NiPd3P2 in Ibam / r2SCAN / resistivity times mean free path along worst axis: 16.9 ×10⁻¹⁶ Ω m²
Sr2ZrTiO6 in P4mm / r2SCAN / density: 5.16 g/cm³
Cu2AgZn2Ga2 in C2/m / r2SCAN / plasma frequency: 7.72 eV / rms Fermi velocity: 11.4 ×10⁵ m/s / resistivity times mean free path: 9.77 ×10⁻¹⁶ Ω m² / lowest plasma frequency: 5.79 eV / highest plasma frequency: 8.73 eV / resistivity times mean free path along best axis: 7.95 ×10⁻¹⁶ Ω m²
Rb2MnV2O7 in P4_2/mnm / r2SCAN+U / elastic constant (C11): 61.7 GPa / elastic constant (C12): 37.0 GPa / elastic constant (C13): 22.8 GPa / elastic constant (C33): 52.2 GPa / elastic constant (C44): 15.0 GPa / elastic constant (C66): 21.1 GPa
Rb2USnSe4 in P2/m / r2SCAN+rVV10 / electron density of states mass: 5.4 m_e / effective density of conduction states at 300 K: 3.2e+20 per cm³ / distance to the next conduction band of its spin: 0.11 eV / hole mass: 1.9 m_e / hole density of states mass: 4.7 m_e / effective density of valence states at 300 K: 2.5e+20 per cm³
VIr2Zn in P4/mmm / r2SCAN / site moments (V): 0.61 μB / site moments (Ir): -0.03 μB
LaY3Sc4O12 in Pm / r2SCAN / volume: 12.5 Å³ per atom
Sr4SbS2 in Cmcm / r2SCAN+rVV10 / energy of formation: -1.82 eV per atom
K3CaMg2F9 in P-3m1 / r2SCAN / electron density of states mass: 0.54 m_e / effective density of conduction states at 300 K: 9.9e+18 per cm³ / distance to the next conduction band: 2.07 eV / hole mass: 4.6 m_e / hole density of states mass: 15 m_e / effective density of valence states at 300 K: 1.5e+21 per cm³
Sc2Ni2Be in C2/c / r2SCAN / colour CIELAB (L*): 78 / colour CIELAB (a*): 0.00 / colour CIELAB (b*): 1 / colour CIELAB (C*): 1
AgZn6Ga8 in R-3 / r2SCAN / unscreened plasma energy of free electrons: 6.38 eV / least unscreened plasma energy over polarisations: 6.32 eV / lowest plasmon: 13.30 eV / plasmonic quality −ε1/ε2 at 633 nm: 0.98 / sunlight absorbed by an opaque piece: 18 % / daylight through a 10 nm film: 9 %
Mo4Fe2N in Fd-3m / r2SCAN / states at the Fermi level per eV per atom of its element (Mo 4d): 0.77 / states at the Fermi level per eV per atom of its element (Fe 3d): 0.76 / states at the Fermi level per eV per atom of its element (N 2p): 0.14
CdSnSb2 in I-42d / r2SCAN+rVV10 / mean Bader basin volume (Cd): 26.6 Å³ / mean Bader basin volume (Sn): 30.8 Å³ / mean Bader basin volume (Sb): 40.1 Å³
La3Cu2Zn3 in Cmcm / r2SCAN / unscreened plasma energy of free electrons: 2.95 eV / least unscreened plasma energy over polarisations: 2.44 eV / lowest plasmon: 12.17 eV / plasmonic quality −ε1/ε2 at 633 nm: 0.44 / sunlight absorbed by an opaque piece: 35 % / daylight through a 10 nm film: 25 %
Cd4SiSe6 in Cc / HSE06 / calculated band gap: 1.79 eV [lab value: band gap = 1.95 eV (monoclinic)]
Y2HfPd9 in P4/mmm / r2SCAN / mean Bader charge (Y): 1.73 e / mean Bader charge (Hf): 1.85 e / mean Bader charge (Pd): -0.59 e
Sr2ZnGe2OS6 in P-42_1m / r2SCAN / quadrupole coupling size (Zn): 2.80 MHz / highest NQR line (Zn): 0.841 MHz / field gradient Vzz (Ge): 7.40 ×10²¹ V/m² / field gradient's asymmetry (Ge): 0.75 / quadrupole coupling size (Ge): 35.1 MHz / highest NQR line (Ge): 5.57 MHz
YCoRhGe2 in I-4m2 / r2SCAN / net moment: 0.00 μB per atom
Y2Rh2Ir3B4 in Fmmm / r2SCAN / elastic constant (C11): 428 GPa / elastic constant (C12): 119 GPa / elastic constant (C13): 116 GPa / elastic constant (C22): 351 GPa / elastic constant (C23): 156 GPa / elastic constant (C33): 414 GPa
NbSeI3 in C2/c / HSE06 / calculated band gap: 1.50 eV
RbEr(SeO3)Cl2 in P2_1/c / r2SCAN / mean electron mass: 5.60 electron masses
Ca3Zn2 in Immm / r2SCAN / mean Bader charge (Ca): 1.22 e / mean Bader charge (Zn): -1.83 e
Sr2TiPd3Sb4 in P-4m2 / r2SCAN / states at the Fermi level: 0.29 per eV per atom
CaZn5Ga7 in Imm2 / r2SCAN / states at the Fermi level per eV per atom of its element (Ca 3d): 0.24 / states at the Fermi level per eV per atom of its element (Zn 3d): 0.012 / states at the Fermi level per eV per atom of its element (Ga 4s): 0.13 / states at the Fermi level per eV per atom of its element (Ga 4p): 0.25
MnCo2 in I4/mmm / r2SCAN / mean Bader basin volume (Mn): 11.1 Å³ / mean Bader basin volume (Co): 12.1 Å³
K4EuP2S8 in Ibam / HSE06 / calculated band gap: 2.65 eV
La2Zn2Sn3 in Cmcm / r2SCAN / plasma frequency: 2.32 eV / rms Fermi velocity: 4.96 ×10⁵ m/s / resistivity times mean free path: 48.3 ×10⁻¹⁶ Ω m² / lowest plasma frequency: 2.09 eV / highest plasma frequency: 2.71 eV / resistivity times mean free path along best axis: 35.7 ×10⁻¹⁶ Ω m²
Rb5NpO5 in C2/m / HSE06 / calculated band gap: 0.09 eV
Sc2ZrF11 in Ibam / r2SCAN / electron mass (along b): 48 m_e
PdCuAu in I4mm / r2SCAN / reflectance (450 nm): 55 % / reflectance (550 nm): 61 % / reflectance (633 nm): 64 % / reflectance (650 nm): 65 %
CaZn5 in Pnma / r2SCAN / unscreened plasma energy of free electrons: 3.79 eV / least unscreened plasma energy over polarisations: 3.11 eV / lowest plasmon: 11.52 eV / plasmonic quality −ε1/ε2 at 633 nm: 0.11 / sunlight absorbed by an opaque piece: 36 % / daylight through a 10 nm film: 17 %
CaSmCuO3Cl in P4/nmm / r2SCAN / elastic constant (C11): 222 GPa / elastic constant (C12): 112 GPa / elastic constant (C13): 37.9 GPa / elastic constant (C33): 73.2 GPa / elastic constant (C44): 33.3 GPa / elastic constant (C66): 98.4 GPa